DFT results

Formula & Theory & Remark & Thermochemical threshold at 0 K [eV] \\
\hline
the gas-phase dissociative ionization e⁻ + GaCl3(CO) → GaCl3 + CO⁺ + 2 e⁻ & B2GP-PLYP-D3(BJ)//ωB97X-D3(BJ) & not checked against measurements & 14.37 \\
the gas-phase dissociative electron attachment e⁻ + SiF3(NHtBu) → SiF3 + NHtBu⁻ & B2GP-PLYP-D3(BJ)//ωB97X-D3(BJ) & not checked against measurements & 4.12 \\
free-electron attachment to gas-phase Rh(NH$_{2}$) producing the atomic rhodium anion and neutral NH$_{2}$ & ωB97M-V//ωB97X-D3(BJ) & not checked against measurements; an atom's spin-orbit lowering may be too small & 1.73 \\
the gas-phase ion-pair formation e⁻ + BHBr → BH⁺ + Br⁻ + e⁻ & ωB97M-V//ωB97X-D3(BJ) & not checked against measurements & 10.03 \\
the gas-phase dissociative electron attachment e⁻ + SiH2F(NsBu2) → SiH2F⁻ + NsBu2 & ωB97M-V//ωB97X-D3(BJ) & not checked against measurements & 2.67 \\
gas-phase ion-pair formation e⁻ + AlMe3(NHMe2) → AlMe3⁻ + HNMe2⁺ + e⁻ & B2GP-PLYP-D3(BJ)//ωB97X-D3(BJ) & not checked against measurements & 9.48 \\
I atom elimination from GeF$_{3}$I upon gas-phase electron capture to leave the GeF$_{3}$⁻ anion & r²SCAN-D4//ωB97X-D3(BJ) & not checked against measurements & -0.92 \\
the gas-phase dissociative electron attachment e⁻ + Zr(SiH3)Cl3 → ZrCl3 + SiH3⁻ & ωB97M-V//ωB97X-D3(BJ) & not checked against measurements & 0.89 \\
the gas-phase dissociative electron attachment e⁻ + MgF(NH2) → Mg(NH2)⁻ + F & r²SCAN-D4//ωB97X-D3(BJ) & not checked against measurements & 5.04 \\
gas-phase dissociative ionization e⁻ + SnMeI3 → SnMeI2⁺ + I + 2 e⁻ & CCSD(T)//ωB97X-D3(BJ) & not checked against measurements & 9.75 \\
H atom elimination from SeH(NCO) upon gas-phase electron capture to leave the Se(NCO)⁻ anion & r²SCAN-D4//ωB97X-D3(BJ) & not checked against measurements & 0.47 \\
gas-phase reaction e + InH$_{2}$(OH) → InH(OH) + H⁺ + 2e & B2GP-PLYP-D3(BJ)//ωB97X-D3(BJ) & not checked against measurements & 16.42 \\
the gas-phase dissociative electron attachment e⁻ + BCl(NH3) → B(NH3) + Cl⁻ & r²SCAN-D4//ωB97X-D3(BJ) & not checked against measurements & 1.29 \\
EI fragmentation RhH(CO)$_{3}$ + e⁻ → [CO]⁺ + RhH(CO)$_{2}$ + 2e⁻ (gas phase) & CCSD(T)//ωB97X-D3(BJ) & not checked against measurements & 15.45 \\
the gas-phase dissociative ionization e⁻ + SnMe3(SiCl3) → SnMe2(SiCl3) + CH3⁺ + 2 e⁻ & r²SCAN-D4//ωB97X-D3(BJ) & not checked against measurements & 12.78 \\
Ba(OH)(g) + e⁻ → Ba(g) + OH⁻(g) & B2GP-PLYP-D3(BJ)//ωB97X-D3(BJ) & not checked against measurements & 2.72 \\
gas-phase ion-pair formation e⁻ + MoCl4(OMe) → MoCl4⁻ + OCH3⁺ (rearranged) + e⁻ & ωB97M-V//ωB97X-D3(BJ) & not checked against measurements; far from the other functionals & 6.36 \\
gas-phase dissociative attachment (e + SnH$_{2}$(NH$_{2}$) → NH$_{2}$ + SnH$_{2}$⁻) & ωB97M-V//ωB97X-D3(BJ) & not checked against measurements & 0.94 \\
the gas-phase dissociative ionization e⁻ + NbF5(AsH3) → NbF4(AsH3) + F⁺ + 2 e⁻ & ωB97M-V//ωB97X-D3(BJ) & not checked against measurements & 22.68 \\
gas-phase ion-pair formation e⁻ + SiH(OEt) → SiH⁻ + OEt⁺ (rearranged) + e⁻ & B2GP-PLYP-D3(BJ)//ωB97X-D3(BJ) & not checked against measurements & 9.78 \\
gas-phase dissociative ionization e⁻ + Ga(tBu) → Ga⁺ + tBu + 2 e⁻ & r²SCAN-D4//ωB97X-D3(BJ) & not checked against measurements & 8.08 \\
the gas-phase dissociative electron attachment e⁻ + Pt(OH)2 → Pt(OH)⁻ + OH & PBE0-D3(BJ)//ωB97X-D3(BJ) & not checked against measurements; a ground state's spin is unsure & 1.77 \\
gas-phase dissociative ionization e⁻ + AlMe3(NH3) → AlMe2(NH3) + CH3⁺ + 2 e⁻ & B2GP-PLYP-D3(BJ)//ωB97X-D3(BJ) & not checked against measurements & 13.38 \\
gas-phase dissociative ionization e⁻ + GaMe(SMe) → GaMe⁺ + SMe + 2 e⁻ & B2GP-PLYP-D3(BJ)//ωB97X-D3(BJ) & not checked against measurements & 9.61 \\